| Formula | Space group | Method | Result |
|---|---|---|---|
| tetragonal Mn3Ge | I4/mmm | DFT-r2SCAN | mean ε2 over 800–2500 nm (interband only, no Drude term) 23 |
| monoclinic PuV3O9 | C2/c | r²SCAN+U | energy separation between the spin-up and spin-down valence band maxima 2.52 eV; energy of the other spin channel's band edge above the conduction band minimum 0.19 eV |